HSE06 run on ordered Ta0.5Nb2.5Co [I4/mmm] finished: electronic DOS in a window of about ±0.2 eV centered on the Fermi energy = 0.771 states/eV per atom
PBEsol run on PdTi6Sb2 [P-62m] finished: electronic DOS in a window of about ±0.2 eV centered on the Fermi energy = 0.801 states/eV per atom, Voigt–Reuss–Hill shear modulus = 63.99 GPa, Young's modulus E in the Hill approximation = 165.5 GPa, C11 = 222.9 GPa, C12 = 109.4 GPa, C13 = 92.61 GPa
AM05+U+SOC run on Ce2AuZnSi2 [P-6m2] finished: electronic DOS in a window of about ±0.2 eV centered on the Fermi energy = 2.944 states/eV per atom, maximum spin magnetic moment on a single atom = 0.370 Bohr magnetons, maximum absolute site-resolved orbital moment m_orb = 0.315 Bohr magnetons
rMS-RPBEl run on HfSeTe [P3m1], under an applied pressure of 3 GPa finished: electronic DOS in a window of about ±0.2 eV centered on the Fermi energy = 0.204 states/eV per atom, average band velocity magnitude at E_F = 3.929 10⁵ m/s
TM run on Mg2Ti3 [R-3m] finished: electronic DOS in a window of about ±0.2 eV centered on the Fermi energy = 1.156 states/eV per atom, degree of spin polarisation around E_F = -4.31 %, maximum spin magnetic moment on a single atom = 0.667 Bohr magnetons
r2SCAN run on ordered ScSi1.5Ge0.5 [R-3m] finished: electronic DOS in a window of about ±0.2 eV centered on the Fermi energy = 0.741 states/eV per atom, ħω_p (directional average) = 5.586 eV, ħω_p,ab = 5.680 eV, unscreened plasma frequency along c = 5.392 eV, direction-averaged resistivity scaling figure of merit (ρ_0λ) = 8.933 10⁻¹⁶ Ω m², basal-plane ρλ = 8.435 10⁻¹⁶ Ω m²
PBEsol run on MoPd2 [Immm] finished: electronic DOS in a window of about ±0.2 eV centered on the Fermi energy = 0.685 states/eV per atom, average band velocity magnitude at E_F = 4.625 10⁵ m/s, ħω_p (directional average) = 5.608 eV, direction-averaged resistivity scaling figure of merit (ρ_0λ) = 8.378 10⁻¹⁶ Ω m²
r2SCAN+SOC run on Cu2Ni [I4/mmm], at the lattice parameters of NiAu2 (remark: doubtful: the average over energy may be far from the value at the Fermi level itself, and can even change the other way) finished: electronic DOS in a window of about ±0.2 eV centered on the Fermi energy = 0.887 states/eV per atom
revTPSS run on AuTiZr [Imma], at the lattice parameters of ZrTiIr finished: electronic DOS in a window of about ±0.2 eV centered on the Fermi energy = 1.330 states/eV per atom
HSE06 run on Sn2NiRhCa [I-4m2] finished: electronic DOS in a window of about ±0.2 eV centered on the Fermi energy = 0.523 states/eV per atom, C11 = 93.65 GPa, C12 = 38.64 GPa, C13 = 90.76 GPa, C33 = 115.2 GPa, C44 = 17.27 GPa
LDA run on Mg2Zr3 [R-3m], at the lattice parameters of Ti3Mg2 finished: electronic DOS in a window of about ±0.2 eV centered on the Fermi energy = 1.120 states/eV per atom
MVS run on Mo3Ta [Immm], applied [010]–[001] shear of +1.5% finished: electronic DOS in a window of about ±0.2 eV centered on the Fermi energy = 0.433 states/eV per atom, average band velocity magnitude at E_F = 7.446 10⁵ m/s
HSE06 run on InRuSc2 [P4/mmm], under an applied pressure of 1.5 GPa finished: electronic DOS in a window of about ±0.2 eV centered on the Fermi energy = 0.224 states/eV per atom, average band velocity magnitude at E_F = 7.749 10⁵ m/s
r2SCAN run on AgCd3Ta6 [Amm2] finished: electronic DOS in a window of about ±0.2 eV centered on the Fermi energy = 0.461 states/eV per atom
LDA run on HfPdAgAl [F-43m] finished: electronic DOS in a window of about ±0.2 eV centered on the Fermi energy = 0.385 states/eV per atom, average band velocity magnitude at E_F = 5.353 10⁵ m/s
OFR2 run on PdNiTi4 [Cmmm], at the lattice parameters of Ti4PdAu finished: electronic DOS in a window of about ±0.2 eV centered on the Fermi energy = 0.898 states/eV per atom
OFR2 run on CuMnIn2F6 [Fm-3m] finished: electronic DOS in a window of about ±0.2 eV centered on the Fermi energy = 0.201 states/eV per atom, degree of spin polarisation around E_F = 100 %, maximum spin magnetic moment on a single atom = 4.224 Bohr magnetons
HSE06 run on SrCuGa2Sn [Imm2] finished: electronic DOS in a window of about ±0.2 eV centered on the Fermi energy = 0.313 states/eV per atom
PBEsol run on ordered SrRhGe0.5Si0.5 [P4mm] finished: electronic DOS in a window of about ±0.2 eV centered on the Fermi energy = 0.552 states/eV per atom, Voigt–Reuss–Hill shear modulus = 31.11 GPa, Young's modulus E in the Hill approximation = 73.09 GPa, C11 = 130.9 GPa, C12 = 48.03 GPa, C13 = 20.46 GPa
GAM run on ZrHfCSe [R3m], at the lattice parameters of HfZrCS finished: electronic DOS in a window of about ±0.2 eV centered on the Fermi energy = 0.105 states/eV per atom
HSE03 run on SnHgYb [P63mc], ε_biax = +2% in the (0001) plane (remark: doubtful) finished: electronic DOS in a window of about ±0.2 eV centered on the Fermi energy = 0.148 states/eV per atom
r2SCAN+SOC run on W4Ti [R-3m] finished: electronic DOS in a window of about ±0.2 eV centered on the Fermi energy = 0.467 states/eV per atom
PBEsol run on PdPtTa2 [Amm2] finished: electronic DOS in a window of about ±0.2 eV centered on the Fermi energy = 1.012 states/eV per atom, average band velocity magnitude at E_F = 3.354 10⁵ m/s, ħω_p (directional average) = 4.914 eV, direction-averaged resistivity scaling figure of merit (ρ_0λ) = 8.090 10⁻¹⁶ Ω m²
LDA+SOC run on NbWCSi [Pmm2], at the lattice parameters of WMoCSi finished: electronic DOS in a window of about ±0.2 eV centered on the Fermi energy = 0.575 states/eV per atom, average band velocity magnitude at E_F = 3.462 10⁵ m/s
PBEsol run on ordered Sn0.375Ge0.25Si0.375 [P3m1], under an applied pressure of 1 GPa finished: electronic DOS in a window of about ±0.2 eV centered on the Fermi energy = 0.188 states/eV per atom
r2SCAN-L run on Au2TiNb2 [I4/mmm], at the lattice parameters of Nb2VAu2 finished: electronic DOS in a window of about ±0.2 eV centered on the Fermi energy = 0.916 states/eV per atom
AM05 run on L21 AlCu2Ti finished: electronic DOS in a window of about ±0.2 eV centered on the Fermi energy = 0.424 states/eV per atom, average band velocity magnitude at E_F = 4.948 10⁵ m/s
OFR2 run on Zn2Ag2MgSr [P-3m1] finished: electronic DOS in a window of about ±0.2 eV centered on the Fermi energy = 0.419 states/eV per atom
HSE06 run on ZrNbAl4 [F-43m] finished: electronic DOS in a window of about ±0.2 eV centered on the Fermi energy = 0.318 states/eV per atom, Voigt–Reuss–Hill shear modulus = 99.71 GPa, Young's modulus E in the Hill approximation = 240.4 GPa, C11 = 278.5 GPa, C12 = 64.77 GPa, C44 = 95.20 GPa
HSE06 run on V4CN3 [Cmm2], at the lattice parameters of Ta4CN3 finished: electronic DOS in a window of about ±0.2 eV centered on the Fermi energy = 0.554 states/eV per atom
vdW-DF2 run on Sc4HfCu [P4/mmm] finished: electronic DOS in a window of about ±0.2 eV centered on the Fermi energy = 1.497 states/eV per atom
r2SCAN run on GeSb2Se2Te2 [R-3m] finished: electronic DOS in a window of about ±0.2 eV centered on the Fermi energy = 0.108 states/eV per atom